Calculated properties

1. amorphous HfO2 surface bearing 6.7 OH groups per nm², reaction O-H* + Hf(NMe2)4 → O-Hf(NMe2)3* + HNMe2 (Hf(NMe2)4 = tetrakis(dimethylamido)hafnium) at a full inhibitor layer of butylphosphonic acid (bound by BuPO3H2 + OH* → PC4H10O3* + H2O; 3.3 per nm²), less one molecule per cell,, 1.19 nm² cell, gas at 10 Pa: transition-state theory on r2SCAN+rVV10 (remark: not checked against measurements; one patch of a glass that a learned potential made; with estimated vibrations) Arrhenius activation energy of the reaction from the adsorbed state at 250 °C 0.02 eV, log10 of the frequency factor for reaction of the adsorbed molecule in s⁻¹ at 250 °C 8.6, log10 of the forward rate constant from the adsorbed state (s⁻¹) at 250 °C 8.4, base-10 logarithm of the reactive sticking coefficient, 250 °C -0.9
2. zinc blende Si0.5Ge0.5, complex formed by a substitutional phosphorus impurity at the silicon site and an interstitial hydrogen atom (P_Si–H_i), an ordered alloy, charge +1, spin 1/2, about C3v symmetry, nucleus: Ge with 1 H at 1.85 Å and 3 Si at 2.36 Å, with the most spin: DD-PBE0 on HSE06 geometries (remark: this charge is never the stable one) site spin magnetisation (Voronoi-cell integration) 0.277 electrons
3. ZB Al0.67Sc0.33N:Be,O (4.17% of cations replaced by Be, 4.17% of anions by O), stress-free, one quasi-random Al30Sc16Be2N46O2 cell: r2SCAN (remark: not checked against measurements) unit-cell dimension a 4.526 Å
4. single Mg-for-W substitution 1.2 Å under the terminating Si plane of tetragonal WSi2(112), Mg relaxes off the site: r2SCAN+rVV10 on rescaled rev-vdW-DF2 geometries (remark: the same calculation in rev-vdW-DF2 missed its lab check on pure metals) energy to replace one tungsten atom with magnesium using the elemental solids as reservoirs 1.98 eV, E_segr from a like site at 5.1 Å depth to this site (negative if exothermic) -0.52 eV
5. gas-phase dissociative electron attachment e⁻ + ZnCpEt → ZnEt + Cp⁻: B2GP-PLYP-D3(BJ)//ωB97X-D3(BJ) (remark: not checked against measurements) thermochemical threshold E_th(0 K) 1.22 eV
6. defect of charge +2 consisting of holes self-trapped as a peroxide in an amorphous oxide of indium, gallium and zinc in the atomic ratio 1:3:6, on atoms within a few Å of an O site at the top of the valence band, originally bonded to Zn at 1.96 Å, Zn at 1.96 Å, Zn at 2.02 Å, Zn at 2.04 Å: HSE06 (relaxed in HSE06) (remark: a learned potential made the glass; not checked against measurements, and a related check on crystals missed; one site in one model) (+2/0) CTL below the CBM 1.72 eV, (+2/0) CTL above the VBM 0.87 eV
7. elementary step CHCOH* + * → CCOH* + H* on Ru(10-15): harmonic transition-state theory on RPBE//rev-vdW-DF2 log10 of the forward rate coefficient in s⁻¹ at 200 °C 12.0, log10 of the forward rate coefficient in s⁻¹ at 300 °C 12.2, log10 of the forward rate coefficient in s⁻¹ at 400 °C 12.4, log10 of the reverse reaction rate per site in s⁻¹ at unit coverages and 300 °C 6.8, log10 of the reactive uptake coefficient per gas-surface collision at T = 300 °C 0.0
8. the gas-phase dissociation Ru(allyl)I(CO)⁺ → Ru(allyl)(CO) + I⁺: ωB97M-V//ωB97X-D3(BJ) (remark: not checked against measurements; includes a large, rough spin-orbit shift) dissociation energy at 0 K 5.03 eV
9. Mo(110) (clean surface), C atom (in C6H6N; bonded to H and 2 C, and to Mo of the surface; C-C 1.43 to 1.45 Å, C-surface Mo 2.39 Å) of the adsorbed product of the step aniline → NHPh* + H* (aniline dissociates at a bond to H), coverage 0.89 per nm²: PBEsol ΔSCF on r2SCAN+rVV10 geometries (remark: its lab check passed, but had no case like this; the product may have lower forms) C 1s binding energy (referenced to the Fermi level, calibrated to one measured line) 284.62 eV
10. HfSiO4 (space group I41/amd), Y on Hf's site: HSE06 (remark: a lower state may be missing; the host's gap may be too narrow; not checked against measurements) (+1/-1) CTL above the VBM 0.38 eV, (+1/-1) CTL below the CBM 6.84 eV
11. TeBr2 + O⁻ channel of DEA to gaseous TeOBr2: PBE0-D3(BJ)//ωB97X-D3(BJ) (remark: not checked against measurements) thermochemical threshold E_th(0 K) 2.13 eV
12. the gas-phase oxygen transfer Ru(chd)(CO)2 + N2O → RuO(chd)(CO)2 + N2, chd: 1,3-cyclohexadiene: ωB97X-D3(BJ) (remark: a species has a lower, rearranged form) ΔS_rxn at 298 K and 1 bar 6.7 J/(mol K), ΣZPE(products) − ΣZPE(reactants) -7.5 kJ/mol
13. O-site vacancy in a low-density amorphous InGaZnO4 model (4.75 g/cm³), 168-atom sample no. 1: r2SCAN + transition-state theory (remark: a learned potential made the glass; not checked against measurements) activation energy of the defect's diffusivity at charge +2, 100 to 400 °C 1.39 eV, log10 of the pre-exponential factor of the diffusion coefficient in cm²/s, q = +2, from 100 to 400 °C -1.5
14. gas-phase dissociation SnMeBr3⁻ → SnBr3⁻ + CH3: ωB97M-V//ωB97X-D3(BJ) (remark: not checked against measurements) dissociation energy at 0 K 0.72 eV
15. SiGe:Sb (F-43m, N_Sb = 8.7×10²⁰ cm⁻³, 3.7% of Ge sites), ordered alloy, periodic array of neutral dopants, at the undoped r2SCAN lattice, no spin-orbit coupling: HSE06 on r2SCAN geometries (remark: this method missed its lab check) rigid-band conductivity effective mass of the pure host at the same free-electron density 0.368 m_e, unscreened Drude plasma frequency of the pure host with equivalent rigid-band electron doping 1.80 eV
16. an O vacancy near the interface of amorphous Al2O3 on amorphous InGaZnO4, 0.7 Å into the amorphous InGaZnO4 from interface 2, at a site bonded to 1 Al + 1 Ga + 1 In: TASK (remark: one site in one model; one charge is only metastable; the glass itself may hold the carrier; not converged with the cell's size; a lower structure may be missing; the same calculation in HSE06 missed its lab check) (+2/+1) charge transition level above the a-InGaZnO4 VBM 3.36 eV
17. fcc Ir(111) with an O coverage of 12.7 atoms/nm², randomly deposited and annealed, mean of 2 samples, 102 Å² surface cell: LAK + Boltzmann transport (remark: the same calculation in r2SCAN missed its lab check; some of the deposited atoms didn't stay) degree of diffuse electron scattering, 1 - p (0 when purely specular) 0.910, (ρ_film − ρ_0)·t/2 for a thick film with two identical surfaces 5.38 μΩ cm nm
18. (101) surface of α-cristobalite SiO2 with a single-silanol density of 4.9 nm⁻², F atom (in F4HOW; bonded to W; one of 4 alike) of the adsorbed product of the step O-WF5* + H2O → O-WF4(OH)* + HF (earlier: WF6 binds at O-H and loses F as HF), coverage 0.61 per nm²: r2SCAN ΔSCF on r2SCAN+rVV10 geometries (remark: its lab check passed, but had no case like this; the product may have lower forms; less sure, as electrons probably drifted into a level that the hole pulls down) F 1s XPS peak position on a binding-energy scale zeroed at the adsorbate-free surface's vacuum level and calibrated with one measured line 691.31 eV
19. the reaction SiHCl2* → SiHCl* + Cl* on Rh(211): rev-vdW-DF2 (remark: this method missed its lab check) intrinsic activation energy of the surface step, from the adsorbed reactant 0.01 eV
20. H/Ge(111) at a coverage of one H on every top-layer Ge atom, etch step (*Ge)3GeF + HCl(g) → (*Ge)2GeClF + *GeH (HCl breaking the Ge-Ge back bond), 1.25 nm² cell: HSE06-D3(BJ)//r2SCAN+rVV10 (remark: r2SCAN+rVV10 missed its lab check on barriers) reaction barrier measured from the adsorbed initial state 1.99 eV, transition state energy E_TS referenced to the free reactants 1.64 eV, activation energy of the reverse reaction 1.44 eV
21. reaction Al(CH3CH(CH2)CH3)(CH3CH(CH3)O)* → Al(CH3CH(CH3)O)* + CH3CH(CH2)CH3* on Al-terminated γ-TiAl(110): rev-vdW-DF2 TS Al···C distance (bond cleavage) 2.51 Å, ν_imag of the transition state (magnitude, slab frozen) 7 cm-1, Q_ads^TS (Bader, net) -0.84 e, ZPE correction to E_a,fwd -0.03 eV
22. HfO2 with vanadium on 12.5% of its cation sites and charge-compensating vacancies on 3.12% of its cation sites, in the polar orthorhombic Pca2_1 phase, stress-free, one quasi-random Hf27V4O64 cell, uniform polarization reversal with oxygen crossing the cation planes, through Pbcm: PBEsol (remark: the same calculation in r2SCAN+rVV10 missed its lab check; real films switch at far lower fields) forward-switching intrinsic E_c, from the steepest gradient of the energy–polarization path 18.8 MV/cm, intrinsic coercive field for backward switching, from the steepest slope of the energy path 25.9 MV/cm
23. amorphous Si3N4 film surface with NH2 and NH site densities of 4.3 and 4.3 nm⁻², respectively, RuO4 adsorbed on a full inhibitor layer of trichloro(propyl)silane (bound by Si(nPr)Cl3 + H* → SiC3H7Cl2* + HCl; 2.6 per nm²), 1.16 nm² cell, gas at 10 Pa: transition-state theory on rev-vdW-DF2//r2SCAN+rVV10 (remark: not checked against measurements; one patch of a glass that a learned potential made; the slab has a lower form; with estimated vibrations) log₁₀ of the equilibrium fractional surface coverage of the undissociated molecule at 250 °C, reactions excluded -8.8
24. Si(100)-(2×1), with one H on each dimer atom, C atom (in C6H18N3Zr; bonded to 3 H and N; one of 6 alike) of the adsorbed product of the step Si-H* + Zr(NMe2)4 → Si-Zr(NMe2)3* + HNMe2, coverage 0.85 per nm²: r2SCAN ΔSCF on r2SCAN+rVV10 geometries (remark: its lab check passed, but had no case like this; the product may have lower forms) C 1s XPS peak position on a binding-energy scale zeroed at the adsorbate-free surface's vacuum level and calibrated with one measured line 290.96 eV